[HSE06] Ag₆W₃O₈(TeO₃)₄ (C2/c, #15), native oxygen interstitial (Oᵢ) (remark: further charges may be stable): transition level above valence band (0/-1) = 1.02 eV, transition level below conduction band (0/-1) = 2.86 eV, transition level above valence band (-1/-2) = 1.38 eV, transition level below conduction band (-1/-2) = 2.50 eV
[r2SCAN with HSE06 band edges] Cu₂HgSiS₄ (Pmn2₁, #31), substitutional nickel impurity at the copper site (Ni_Cu): transition level above valence band (+1/0) = 0.85 eV, transition level below conduction band (+1/0) = 0.78 eV, transition level above valence band (0/-1) = 1.60 eV, transition level below conduction band (0/-1) = 0.04 eV